Calculated properties

PBE+D3(BJ) gives TiZrPTe2 [R3m] a volume of 22.1 Å^3/atom.
MACE-MPA-0 (machine-learned potential) gives monoclinic aluminum niobate a volume of 12.3 Å^3/atom.
PBEsol gives LaPt2GeSi [Pmm2] a volume of 18.5 Å^3/atom.
EAM (force field) predicts that L10 NiPt [P4/mmm] has a volume of 12.6 Å^3/atom.